[HSE06-D3//r2SCAN+rVV10] acetic acid adsorbed on bare rutile GeO2(110), coverage 0.93 per nm², reacted: split into C2H3O2 (on Ge) and H (on O), 1 O-H bond opened (remark: depends on the slab's thickness; other products may be lower): reactive adsorption energy from the gas (negative if exothermic) = -2.57 eV
[ωB97M-V//r2SCAN+rVV10] InMe3 adsorbed on Ge(100)-(2×1), with one SH and one H on each dimer, and every SH on the same side of the row, coverage 0.78 per nm², reacted: split into InC2H7S (with SH from the surface, on S) and CH3 (on Ge), 1 In-C bond opened (remark: not checked against measurements; other products may be lower): reactive adsorption energy from the gas (negative if exothermic) = -1.35 eV
[rev-vdW-DF2//r2SCAN+rVV10] GaMe3 adsorbed on InP(100)-(2×2), ending in P dimers with one H each, coverage 0.72 per nm², reacted: split into GaC2H6 (on P) and CH3 (on P), 1 Ga-C bond opened (remark: not checked against measurements; other products may be lower): reactive adsorption energy from the gas (negative if exothermic) = -1.82 eV
[HSE06-D3//r2SCAN+rVV10] MoO2Cl2 adsorbed on bare Si(111), with adatoms and rest atoms (2×2), coverage 0.65 per nm², reacted: split into MoO2Cl (on Si) and Cl (on Si), 1 Mo-Cl bond opened (remark: the same calculation in r2SCAN+rVV10 missed its lab check; other products may be lower): reactive adsorption energy from the gas (negative if exothermic) = -4.67 eV